First-principles data

Formula  Symmetry  System  Functional  Result
O4 Pd1 Pt1 Rb2  P1  -  r²SCAN  formation energy -1.02 eV/atom
C₄H₅N₃O₅  P1̄  external pressure of 3 GPa  HSE06+BSE  binding energy of the lowest direct exciton 2.420 eV; energy of the lowest bright exciton 2.584 eV